aluminum trifluoride, knocked-on fluorine atom, α-AlF3, 2 Al neighbours, 176-atom supercell at 0 K, PKA direction [0.86 0.14 -1 0.32], 29° from the closest bond direction, impact parameter 0.9 Å with the Al atom 1.6 Å ahead by r²SCAN molecular dynamics (remark: not checked against measurements; from the kinematics of one head-on collision with a free atom) -> lowest H ion impact energy that can deliver the threshold recoil for any residual damage 148 eV, lowest He ion impact energy that can deliver the threshold recoil for any residual damage 49.4 eV, lowest B ion impact energy that can deliver the threshold recoil for any residual damage 30.7 eV, lowest F ion impact energy that can deliver the threshold recoil for any residual damage 28.4 eV, lowest Ar ion impact energy that can deliver the threshold recoil for any residual damage 32.5 eV, lowest As ion impact energy that can deliver the threshold recoil for any residual damage 44.0 eV
amorphous Ga-Zn oxide (Ga:Zn = 2:1), Ga atom (bonded to 5 O; 3.54 Å from the defect) at an O vacancy (charge +2; the missing O was bonded to 2 Ga and 1 Zn; nearest metals Ga at 2.1 Å, Zn at 2.1 Å, Ga at 2.5 Å, Zn at 2.8 Å and Ga at 3.1 Å) by LAK on r²SCAN geometries (remark: such values missed their lab check; a learned potential made the glass; includes a lasting rearrangement of the glass) -> nuclear quadrupole coupling constant C_Q of ⁷¹Ga 31.9 MHz
decomposition of adsorbed CH3OH to adsorbed CH2OH and adsorbed H on silicon-terminated HfSi(210) (indexed with b < c < a) by harmonic transition-state theory on RPBE//rev-vdW-DF2 -> lg(k_fwd/s⁻¹) at 200 °C -2.4, lg(k_fwd/s⁻¹) at 300 °C 0.1, lg(k_fwd/s⁻¹) at 400 °C 1.9, log10 kb (s⁻¹ per site, unit coverages) at 300 °C 8.2, log10 of the reaction probability per gas-surface collision at 300 °C -11.1
β-gallia (C2/m, #12), K on the Ga site (K_Ga), S = 1/2 center of charge -1 and roughly C1 symmetry, on the Ga site coordinated by 6 O at 2.00 Å on average by HSE (remark: this charge is never the stable one) -> net spin magnetization summed over all Ga sites -0.01 electrons, net spin magnetization summed over all K sites 0.03 electrons, net spin magnetization summed over all O sites 0.99 electrons
amorphous-phase HfAl2O5, reaction Hf-O + H2 → Hf-H + H-O of one molecule with one Hf-O bond, at a 2 Å Hf–O bond taken as representative, attacked Hf coordinated to 7 O, leaving O to 1 Al and 2 Hf at angles of 103° and 121° to the bond, IS with the molecule adjacent by r²SCAN+rVV10 (remark: a learned potential made the glass) -> d(Hf–O) between the attacked and leaving atoms 1.99 Å, r(Hf_attacked–H_mol) for the molecule's attacking atom 3.42 Å, H···H distance (attacking atom of the molecule to transferred atom) 0.75 Å, O···H distance (leaving atom to transferred atom) 2.67 Å
Cu_Al at the coincidence-site-lattice interface between Al-terminated θ-CuAl2(001) and Ta-terminated WC-type TaN(0001), single antisite per 1.08 nm², domain-matched 3:15 in surface cells, rotated 15°, residual strain of 0.1% and -3.7% in the TaN by GGA-PBEsol (remark: the same calculation in r2SCAN missed its lab check; an idealized interface, with no sites tried inside the TaN; the conductor would break within itself first; the fracture surfaces are metastable) -> Rice–Wang change in the work of separation per antisite atom on the CuAl2 fracture surface (negative if embrittling) -0.57 eV
the reaction Rh(acac)3* → Rh(acac)2* + acac* on Rh(211) precovered with 11.2 B per nm², 1.78 nm² cell, acac: acetylacetonate by harmonic transition-state theory on RPBE//rev-vdW-DF2 (remark: DFT didn't follow the whole path; may be too fast, as any rise to the separated fragments isn't counted) -> log10 of the reaction probability per gas-surface collision at 300 °C -30.7
polar orthorhombic (Pca21) HfO2 with Ca on 6.25% of the cation sites and compensating vacancies on 3.12% of the O sites, 0% biaxial strain relative to the polar phase's (001) plane, lowest-energy orientation for this phase, one Hf30Ca2O62 SQS cell by r²SCAN+rVV10 -> effective coordination number around Ca 5.9, average length of bonds to Ca 2.303 Å, effective coordination number around Hf 6.6, average length of bonds to Hf 2.124 Å, effective coordination number around O 3.4, average length of bonds to O 2.128 Å
gas-phase abstraction pathway from SiF4 + GeH3 to SiF3 + GeH3F by ωB97M-V//ωB97X-D3(BJ) -> Eckart tunnelling correction κ for the highest-energy TS at 100 °C 1, Eckart tunnelling correction κ for the highest-energy TS at 200 °C 1, Eckart tunnelling correction κ for the highest-energy TS at 300 °C 1, Eckart tunnelling correction κ for the highest-energy TS at 400 °C 1
Gd substituting for Al at the 180° domain wall on (10-10) in wurtzite AlN, inversion domain boundary of zigzag IDB* type, charge state 0, wall area per defect 185 Å² by HSE06 on r²SCAN+rVV10 geometries (remark: not checked against measurements) -> binding energy of the defect to the domain wall, positive for attraction 0.048 eV, unsigned energy difference of the defect between the two domains 0.000 eV
Ge(100) 2×1 with both atoms of every dimer bearing one H, and F in place of 0.8 H per nm², reaction H(surface) + HF(g) → F(surface) + H2(g), cell area 1.28 nm² by (RPA+rSE)@PBEsol//r²SCAN+rVV10 (remark: r2SCAN+rVV10 missed its lab check on metals) -> mean energy of reaction for building up this coverage from zero -0.59 eV
platinum dialuminide (Fm-3m, #225), fluorite phase, constant 2 GPa hydrostatic tensile prestress, uniaxial tension along [100] with all other stresses relaxed, stress and strain measured from the prestressed state by r²SCAN (remark: past the first instability in r2SCAN) -> ΔH at tensile strain ε = 40% 608.4 meV per atom, ΔH at tensile strain ε = 42.5% 681.5 meV per atom, ΔH at tensile strain ε = 45% 756.5 meV per atom, ΔH at tensile strain ε = 47.5% 832.9 meV per atom, ΔH at tensile strain ε = 50% 910.1 meV per atom, ΔH at tensile strain ε = 52.5% 987.6 meV per atom
β-Si3N4(0001) with 6.0 NH2 and 6.0 NH per nm², N atom (in H5N2Si; bonded to 2 H and N) of the adsorbed product of the step N-SiH2Cl* + N2H4 → N-SiH2(NHNH2)* + HCl (earlier: SiH2Cl2 binds at N-H and loses Cl as HCl), coverage 0.67 per nm² by HSE06 ΔSCF on r²SCAN+rVV10 geometries (remark: not checked against measurements; the product may have lower forms) -> N 1s binding energy shift relative to N bonded to 2 H and N in gas-phase N2H4 -1.80 eV
TiAlN2 (I4_1/amd, #141), Ar bound to the Ti vacancy, Ar next to 6 N and 7 Ti and 5 Al, one Al atom moved from its own site to a site of Ti, including the vacancy's formation, Ar taken from Ar gas, removed Ti referred to the pure element by PBEsol on rescaled r²SCAN geometries (remark: not checked against measurements) -> solution energy without ZPE correction 11.17 eV, E_sol incl. r2SCAN ZPE 11.23 eV
GaN(10-10), with one OH on each top Ga and one H on each top N, after adsorbing 4.1 HF per nm², removal of one surface atom as NH3(g), 0.99 nm² cell by rev-vdW-DF2//r²SCAN+rVV10 (remark: not checked against measurements; a rebuilt layer, which a real surface needn't reach; an upper bound) -> E_rem, lowest value among the sites found, any ligands sourced from the surface 0.64 eV
strontium and hafnium co-doped zinc blende AlN, 4.17 at.% Sr and 4.17 at.% Hf on the cation sublattice, zero pressure, one Al44Sr2Hf2N48 SQS by r²SCAN+rVV10 -> cell volume normalized per cation site 21.81 Å^3
cubic Sc2O3 (Ia-3), Mg on Sc's site next to a vacancy of O, in its lowest form at each charge by r²SCAN (remark: its two charges lie on unlike sites or axes; not checked against measurements) -> (+/0) donor level above the valence band 3.13 eV, linear pressure coefficient of ε(+1/0) − E_VBM -8 meV/GPa, pressure coefficient of the energy separation from the (+1/0) level up to the CBM 16 meV/GPa
amorphous In-Ga-Zn oxide (In:Ga:Zn = 3:1:2), In atom (bonded to 6 O; 2.96 Å from the defect) at interstitial H (charge -1; as a hydroxyl; nearest metals Ga at 2.3 Å, Zn at 2.6 Å, In at 2.7 Å, Ga at 2.8 Å and In at 2.8 Å) by LAK on r²SCAN geometries (remark: such values missed their lab check, which had only other elements; a learned potential made the glass; it may ionize in a larger cell; metals trap two of the electrons, and in HSE06 such forms are almost never as stable as charge +1) -> C_Q(¹¹⁵In) -120 MHz
β-PbF2(111), reaction Pb(C2H5)* + F* → Pb vacancy + PbF(C2H5)(g) at a top Pb atom (originally bonded to 7 F), 1.35 nm² cell by ωB97M-V//r²SCAN+rVV10 (remark: not checked against measurements; may include a rearrangement of the surface; the vacancy's form may be peculiar to r2SCAN+rVV10) -> energy required for desorption of the etch product 2.20 eV
ZrSiO4 (I41/amd), N on O's site next to P on Si's site, charge +1, spin 1/2, about Cs symmetry, nucleus: Zr with 7 O at 2.12 to 2.42 Å and 1 N at 2.33 Å, 2.33 Å from the atom with the most spin by PBEsol on HSE06 geometries (remark: the isotropic part is numerically unsure by about 3 MHz; the isotropic part lacks core polarization) -> a_iso(⁹¹Zr) 6.59 MHz
hexagonal SiC (4H, P6₃mc) with 1.3×10²¹ Pb atoms/cm³ occupying 2.78% of the C positions, uncharged dopants in a regular array, each on a hexagonal site next to 4 silicon atoms, r2SCAN lattice as before doping, 3m symmetry at the dopant, SOC ignored by LAK on r²SCAN geometries (remark: not checked against measurements; another form is close in energy, and other methods may prefer it) -> CB velocity ratio (doped/undoped, corrected for zone folding, at the EF expected for 1 e⁻ per dopant) 0.97, spectral weight of the unfolded conduction band at the level corresponding to one electron per dopant 66 %, Pb character of the CB (at EF for 1 e⁻ per dopant) 5.3 %, conduction-band character from the original atom on the dopant site before substitution, at the one-electron-per-dopant Fermi level 0.7 %
amorphous In-Ga-Zn oxide (In:Ga:Zn = 1:1:2), Zn atom (bonded to 5 O at 1.97 to 2.26 Å), defect-free, quenched sample 8 by HSE06 on r²SCAN geometries (remark: such values missed their lab check; a learned potential made the glass) -> ⁶⁷Zn quadrupole coupling constant (C_Q) 28.5 MHz
gaseous Zn(CF3), name: (trifluoromethyl)zinc by G0W0@ωB97X-D3(BJ)//ωB97X-D3(BJ) (remark: not checked against measurements) -> binding energy of occupied level 7 counted down from the HOMO, degenerate levels counted once 17.5 eV, binding energy of occupied level 8 counted down from the HOMO, degenerate levels counted once 17.9 eV, binding energy of occupied level 9 counted down from the HOMO, degenerate levels counted once 18.8 eV, binding energy of occupied level 10 counted down from the HOMO, degenerate levels counted once 19.2 eV, binding energy of occupied level 11 counted down from the HOMO, degenerate levels counted once 19.5 eV, binding energy of occupied level 12 counted down from the HOMO, degenerate levels counted once 22.8 eV
HfF4 (-111), ligand transfer F* + AlCl(CH3)2 → Cl* + AlF(CH3)2, which hands Cl to a top Hf atom (originally bonded to 6 F), cell area 1.78 nm² by RPBE//r²SCAN+rVV10 (remark: not checked against measurements) -> binding energy of the reactant on the surface before reaction (negative if bound) -0.21 eV, overall reaction energy, separated reactants to separated products 0.11 eV, reaction energy with products still adsorbed, relative to the separated reactants 0.02 eV, desorption energy of the volatile product 0.08 eV
In-N bond breaking by HF(aq) in InN modeled as an In(NH2)2(NH3)-NHIn(NH2)2(NH3) cluster, microsolvated by 3 extra waters, 1 mol/L etchant, metal binds the entering ligand first by r²SCAN-D4/SMD//B3LYP-D4 (remark: this method missed its lab check; includes the metal's uptake of water; the metal may hold too few waters; forms with a further bridge, which can be much lower, were left out) -> ΔG of the reactant complex vs. separated reactants (25 °C) -246.6 kJ/mol, activation free energy from the separated reactants to the first transition state (In–F bond formation) at 25 °C -231.4 kJ/mol, Gibbs free energy change from the separated reactants to the bond-intact intermediate bearing a new non-water ligand on the metal center at 25 °C -254.5 kJ/mol, ΔG of TS2 vs. separated reactants (In–N cleavage, 25 °C) -200.8 kJ/mol, G_rel of the product complex (25 °C, reference: infinitely separated reactants) -226.8 kJ/mol
θ-TaN(0001), with a full layer of NH in the places of the next N, reaction N-H* + Hf(NMe2)4 → N-Hf(NMe2)3* + HNMe2 (first ligand exchange), 0.89 nm² cell by RPBE//r²SCAN+rVV10 (remark: r2SCAN+rVV10 missed its lab check on barriers; a higher saddle may lie on the way; crowded by its periodic images; its electronic state is in doubt) -> Ea from the adsorbed state 2.23 eV, apparent barrier referenced to separated reactants 3.11 eV, Eb,rev referenced to the adsorbed products 0.34 eV
AlN:Zn,Zr (8.33 and 8.33 cat%, respectively), layered hexagonal structure with the layers fixed flat, epitaxially strained to the (0001) plane of the wurtzite phase at +3% biaxial strain, single Al40Zn4Zr4N48 SQS by r²SCAN+rVV10 (remark: not checked against measurements) -> a 3.260 Å, c-axis length 4.380 Å
polar orthorhombic (Pca21) HfO2 with La on 9.38% of the cation sites and V on 9.38% of the cation sites, stress-free, one quasi-random Hf26La3V3O64 cell, uniform polarization reversal with oxygen crossing the cation planes, through Pbcm by r²SCAN+rVV10 (remark: the polar phase is strongly distorted) -> mean anion displacement relative to the cations 0.871 Å, effective anion charge averaged over the switching path -2.06 e
amorphous Ga-Zn oxide (Ga:Zn = 5:1), Ga atom (with a share of the trapped electrons; neighbours O at 1.86, 1.90 and 1.94 Å; nearest metal Ga at 2.46 Å; 1.56 Å from the defect) at an O vacancy (charge 0; the missing O was bonded to 3 Ga and 1 Zn; nearest metals Ga at 1.6 Å, Ga at 1.8 Å, Ga at 2.1 Å, Zn at 2.7 Å and Ga at 3.5 Å) by r²SCAN (remark: a learned potential made the glass) -> ns(defect) − ns(no defect) within the same atom's sphere 0.10
amorphous Ga-Zn-O with Ga:Zn = 1:1, O atom (bonded to 2 Ga and 1 Zn; 3.91 Å from the defect) at an O vacancy holding two H (charge +2; as one H on metal and a hydroxyl; the missing O was bonded to 1 Ga and 2 Zn; nearest metals Ga at 1.7 Å, Zn at 2.1 Å, Zn at 2.1 Å, Zn at 2.9 Å and Zn at 3.8 Å) by HSE06 on r²SCAN geometries (remark: such values missed their lab check; a learned potential made the glass) -> nuclear quadrupole coupling constant C_Q of ¹⁷O 5.55 MHz
otherwise hydrogen-terminated Si(110) surface, reaction SnH3* + H* → SnH2* + H2(g) (elimination from an adsorbed fragment; the group's H leaves with the other site's H) at two bonded surface atoms (Ge-SnH3 and Ge-H), simulation cell of area 1.25 nm² by HSE06-D3(BJ)//r²SCAN+rVV10 (remark: not checked against measurements) -> ΔE_rxn,sep at the best site found 1.28 eV
clean InP(111)A-2×2, reaction CBr4(g) → CBr3* + Br* (dissociative adsorption; CBr3 goes to the P atom and Br to the In atom) at two bonded surface atoms (bare In and bare P), 1.80 nm² cell by rev-vdW-DF2//r²SCAN+rVV10 (remark: r2SCAN+rVV10 missed its lab check on barriers; a spin crossing wasn't calculated) -> Ea from the adsorbed state 0.26 eV, apparent barrier referenced to separated reactants -0.24 eV, reverse activation barrier Ea(rev) 0.90 eV, ΔE‡_overall, largest rise from any state to a subsequent one 0.26 eV